Simulation summary

| Formula | System | Method | Remark | Result |
|---|---|---|---|---|
| silicon nitride wet-etch step in which H2O cleaves the Si-N bond of the model cluster Si(OH)$_3$-NH$_2$ in aqueous solution | 3 additional explicit water molecules, pure water, associative mechanism | ωB97M-V/C-PCM//B3LYP-D4 | this method missed its lab check; the change with temperature is unreliable; ωB97M-V's Si-N barriers are far below those from measured etch rates | log10 of the Eyring rate per bond in s⁻¹ (80 °C, in pure water) 3.6; log10 of the Eyring rate per bond in s⁻¹ (160 °C, in pure water) 3.6 |
| CH$_3$CH$_2$CH$_2$CH$_3$(ads) → CH$_3$CH$_2$CH$_2$CH$_2$(ads) + H(ads) on NiSi(111) with mixed Ni/Si termination | - | optB88-vdW//rev-vdW-DF2 | not checked against measurements | reaction energy (each species adsorbed separately) -0.83 eV |
| SiI$_3$CH$_3$/HfSi(210) (Si termination, lattice parameters b < c < a) | - | rev-vdW-DF2 | an adsorbate has partly split; some starts fell apart, so it may be short-lived | shortest bond from adsorbate Si to surface Si 2.45 Å; shortest bond from adsorbate I to surface Hf 2.94 Å; C-H bond length within the adsorbate 1.10 Å; C-Si bond length within the adsorbate 1.90 Å; longest Si-I bond length within the adsorbate 2.97 Å |
| SiO$_2$ on polar GaN surfaces | Ga atom (bonded to 4 N at 1.94 to 1.97 Å; 3.4 Å from the defect's centre; 3.9 Å into the GaN from the interface at the N face (000-1) of GaN) at interstitial H (charge +1; 5.2 Å into the GaN from the interface at the N face (000-1) of GaN) in a stack | HSE06 ΔSCF | atoms' shifts narrowly missed their lab check; one small model of the interface | core-level Ga 2p binding-energy shift (relative to the same atom without the defect) 0.32 eV |